Computed values

PBEsol+DMFT predicts that Zr3VTe8 in R-3m, no. 166 has a maximum long-time d-shell magnetic moment in the paramagnetic phase of 1.951 μB, a largest instantaneous d-shell magnetic moment of 2.502 μB and an effective mass enhancement of 2.523.